Calculated properties

Crystal & System & Method & net atoms-in-molecules (AIM) charge of the adsorbate [e] & Work-function difference between the surface with and without the adsorbate [eV] & Highest-frequency harmonic mode of the adsorbate [cm-1] \\
\hline
CH2CH2OH on the TMM-covered Ru(0001) surface (2.9 TMM nm⁻²) & 1.02 nm² cell, tmm: trimethylenemethane & rev-vdW-DF2 & -0.29 & -0.27 & 3462 \\
cyclo[CCHCHCHCH] adsorbed on the Ir(211) surface bearing 5.5 O per nm² & slab area 1.09 × 10⁻¹⁴ cm² per cell & rev-vdW-DF2 & -0.06 & -0.54 & 3114 \\